Simulation summary

With r2SCAN+U, we obtain for AsNiO6Zn2 [C2/c] an average net Bader charge per Zn atom of 1.37 e, an average net Bader charge per Ni atom of 1.47 e, an average net Bader charge per As atom of 2.87 e and an average net Bader charge per O atom of -1.18 e. Calculations on Al2Ba [C2/m] with r2SCAN yield an average net Bader charge per Ba atom of 1.11 e and an average net Bader charge per Al atom of -0.56 e. With r2SCAN, we obtain for BH10Li4N3 [I2_13] an average net Bader charge per Li atom of 0.89 e, an average net Bader charge per B atom of 1.78 e, an average net Bader charge per N atom of -1.51 e and an average net Bader charge per H atom of -0.08 e. Calculations on Ac2BiK3Se6 [C2/m] with r2SCAN+rVV10 yield an average net Bader charge per K atom of 0.80 e, an average net Bader charge per Bi atom of 1.20 e, an average net Bader charge per Ac atom of 2.00 e and an average net Bader charge per Se atom of -1.27 e. With r2SCAN+U+rVV10, we obtain for MnHfBr6 [P-31c] an average net Bader charge per Mn atom of 1.35 e, an average net Bader charge per Hf atom of 2.33 e and an average net Bader charge per Br atom of -0.61 e. Calculations on Te6V2W [C2/m] with r2SCAN+rVV10 yield an average net Bader charge per V atom of 1.13 e, an average net Bader charge per W atom of 0.73 e and an average net Bader charge per Te atom of -0.50 e. With r2SCAN, we obtain for CuGeRh [P4/nmm] an average net Bader charge per Rh atom of -0.30 e, an average net Bader charge per Cu atom of 0.07 e and an average net Bader charge per Ge atom of 0.23 e. Calculations on Cl6NaPuSr [P-31c] with r2SCAN+U yield an average net Bader charge per Na atom of 0.89 e, an average net Bader charge per Sr atom of 1.66 e, an average net Bader charge per Pu atom of 2.08 e and an average net Bader charge per Cl atom of -0.77 e. With r2SCAN+rVV10, we obtain for Cd2S4Sn [I-4] an average net Bader charge per Cd atom of 0.91 e, an average net Bader charge per Sn atom of 1.58 e and an average net Bader charge per S atom of -0.85 e. Calculations on Ca6O8Ta [Fm-3m] with r2SCAN yield an average net Bader charge per Ca atom of 1.51 e, an average net Bader charge per Ta atom of 2.69 e and an average net Bader charge per O atom of -1.47 e. With r2SCAN+rVV10, we obtain for S [P3_121] an average net Bader charge per S atom of 0.00 e. Calculations on AsOPtY [P4/nmm] with r2SCAN yield an average net Bader charge per Y atom of 2.14 e, an average net Bader charge per Pt atom of -0.55 e, an average net Bader charge per As atom of -0.15 e and an average net Bader charge per O atom of -1.44 e.